Calculated properties

rhombohedral scandium chloride [R-3, rhombohedral]; r2SCAN+rVV10; exfoliation energy: 10.9 meV/Å²; exfoliation energy: 48 meV/atom; layer ionisation energy: 8.54 eV; layer electron affinity: 4.22 eV; layer thickness between outermost nuclei: 2.83 Å